First-principles data

Compound & Symmetry & Case & Theory & ΘD (elastic) [K] \\
\hline
As2BrCa4I & R-3m & - & r²SCAN & 260.1 \\
CaCo2SiY & Imm2 & - & r²SCAN & 335.6 \\
AsBrSr2 & R-3m & at the lattice parameters of Sr2AsCl & r²SCAN & 241.2 \\
CdPb3SSe3 & Cm & - & r²SCAN & 192.9 \\
AgK5O2Se & P4/mmm & at the lattice parameters of K5AgO2Po & HSE & 213.4 \\
BiLiSr & P-6m2 & - & r²SCAN & 209.5 \\
CoNi3Se4 & P-43m & - & r²SCAN & 245.2 \\
RuW3Ni2Cu2Al8 & Fmmm & - & GGA-PBEsol & 380.9 \\
La4P2SbTe & P2/m & at the lattice parameters of La4SbP2Se & r²SCAN & 281.3 \\
MnPd7 & I4/mmm & - & MACE-MPA-0 (machine-learned potential) & 296.9 \\
AgCl3Sn & P1 & - & GGA-PBEsol & 94.79 \\
Ca2ZnO3 & Immm & - & LDA & 478.3 \\